Calculated properties

According to r2SCAN+rVV10, an m-ZrO₂ (110) slab in vacuum (P21/c, 8 cation layers) (double-sided NH₃ adsorption, 1 per side per 39 Å² cell) (remark: not checked against measurements) has a specific surface energy (mean of both faces, relative to the crystal and free NH3 at 0 K) of 1.08 J/m^2, a ΔE vs. bulk m-phase (P21/c) and free NH₃ at 0 K of 326.1 meV per cation and a total-energy change on adsorption per NH₃ added to the pristine slab (negative if stabilizing) of -1.508 eV. According to r2SCAN+rVV10, an m-HfO₂ (011) slab in vacuum (P21/c, 16 cation layers) (clean surface) (remark: not checked against measurements) has a specific surface energy (mean of both faces) of 1.98 J/m^2, a ΔE vs. bulk monoclinic (P21/c) of 288.5 meV per cation and an absolute vacuum-level difference between the two surfaces of 0.01 eV. According to one-shot HSE06 on r2SCAN+rVV10 orbitals and geometries, an unsupported 6-cation-layer Hf₀.₅Zr₀.₅O₂ (110) slab cleaved from the tetragonal P42/nmc phase (indices for lattice parameters 3.6, 3.6 and 5.2 Å, cation planes alternately Hf and Zr, ε_biaxial = -3%, pristine surfaces) (remark: not checked against measurements; it may have no barrier to the lower form; only metastable) has a specific surface energy (mean of both faces, relative to the equally strained crystal) of 1.58 J/m^2 and an energy difference ΔE relative to the undeformed monoclinic (P21/c) bulk crystal of 622.0 meV per cation. At the r2SCAN on r2SCAN+rVV10 geometries level, a free-standing (10-10) film of 6 cation layers cut from wurtzite (P63mc) GaN (2×1 cell, with 3 HF taken up on each face per 33 Å² cell) (remark: not checked against measurements) shows a specific surface energy (mean of both faces, relative to the crystal and free HF at 0 K) of -1.06 J/m^2, a formation energy from bulk wurtzite (P63mc) and free HF molecules at 0 K of -181.6 meV per cation and a total-energy change on adsorption per HF added to the pristine slab (negative if stabilizing) of -2.016 eV.